DFT results

| Formula | Space group | System | Method | Remark | Electron affinity [eV] | experiment |
|---|---|---|---|---|---|---|
| In2NP | P3m1 | (11-20) surface, 3.8 Å film | PBEsol | - | 3.80 | - |
| aluminum arsenide (AlAs) | - | (10-10)-cut slab, about 14 Å thick, with N for the outermost As | HSE06 | - | 3.58 | - |
| ZrTiO4 | - | (001) film, about 8 Å thick ({001} on the underlying tetragonal axes), with Se for the outermost O | PBEsol | - | 5.21 | - |
| cubic sodium telluride (Na₂Te) | Fm-3m | (311) face, 8.7 Å film | PBE | - | 2.53 | - |
| PbSnSSe | R3m | (11-20) surface, 8.5 Å film | LDA | - | 3.83 | - |
| MgZnO2 | P3m1 | (11-20) surface, 9.8 Å film | PBE | - | 3.58 | - |
| Cu2O | Pn-3m | (111) surface, 9.8 Å film | HSEsol | - | 3.93 | Cu2O (cuprite, Pn-3m): electron affinity 3.1 eV (300 K, approximate value) |
| rhombohedral indium gallium selenide (InGaSe₂) | R3m | two-dimensional (2D) nanosheet, 2 layers | HSE06@PBE | doubtful | 4.11 | - |
| HfSiO4 | Cmmm | (010) surface, 13.0 Å film | PBEsol | - | 5.72 | - |
| monoclinic Mg₄Se₃Te | Cm | (010) face, 10.7 Å film | LDA | - | 3.63 | - |
| SnGeBi4Te8 | C2/m | sheet, 2 layers | HSE06@PBE | - | 4.15 | - |
| WSeTe | Imm2 | sheet, 1 layer | optB86b-vdW | - | 3.81 | - |